IrAl [Pm-3m, No. 221], S interstitial, in equilibrium with S2 at 1 bar, compound phases excluded
functional: r²SCAN+rVV10 on rescaled r²SCAN geometries
remark: not checked against measurements; the real crystal is probably full of vacancies, unlike this ideal one; the small cell strains the interstitial, raising its energy
log10 of the solubility in S atoms per host atom (100 °C): -88.3
log10 of the solubility in S atoms per host atom (400 °C): -50.9
log10 of the solubility in S atoms per host atom (800 °C): -33.5

NiAl (nickel monoaluminide) [Pm-3m, No. 221], S interstitial, in equilibrium with S2 at 1 bar, compound phases excluded
functional: r²SCAN+rVV10 on rescaled r²SCAN geometries
remark: not checked against measurements
log10 of the solubility in S atoms per host atom (100 °C): -51.9
log10 of the solubility in S atoms per host atom (400 °C): -30.5
log10 of the solubility in S atoms per host atom (800 °C): -20.6

CoAl (cobalt monoaluminide) [Pm-3m, No. 221], S interstitial, in equilibrium with S2 at 1 bar, compound phases excluded
functional: r²SCAN+rVV10 on rescaled r²SCAN geometries
remark: not checked against measurements; run without spin, though r2SCAN would give the crystal moments; the small cell strains the interstitial, raising its energy
log10 of the solubility in S atoms per host atom (100 °C): -76.3
log10 of the solubility in S atoms per host atom (400 °C): -44.4
log10 of the solubility in S atoms per host atom (800 °C): -29.5

Mo (molybdenum) [Im-3m, No. 229], one sulfur atom captured by a single vacancy, vacancies in thermal equilibrium, H2S and H2 partial pressures of 1 bar each, neglecting compound formation
functional: r²SCAN+rVV10 on rescaled r²SCAN geometries
remark: not checked against measurements
log10 of the solubility in S atoms per host atom (100 °C): -19.5
log10 of the solubility in S atoms per host atom (400 °C): -11.2
log10 of the solubility in S atoms per host atom (800 °C): -7.2